DFT results

With r2SCAN, we obtain for Zr4CoPd (space group No. 123) (cell parameters taken from Ti4CoPd) (remark: without LO-TO splitting) a highest-frequency Γ mode without LO–TO splitting of 290 cm^-1.
Calculations on ordered Sn0.5Ge0.5 (space group No. 166) ((0001) biaxial strain, ε = -1%) with PBEsol yield a calculated bandgap energy of 0.00 eV.
With MACE-MPA-0+D3(BJ) (machine-learned potential), we obtain for AgScS2 (space group No. 115) a formation energy from the elements of -1.13 eV per atom.
With HSE06, we obtain for Mn2FeAl (space group P4/mmm) (on the lattice of Mn2FeGa) (remark: doubtful: it relaxed to a cell whose proportions differ from the given one's by over 8%) a net magnetization of 2.69 μB per atom.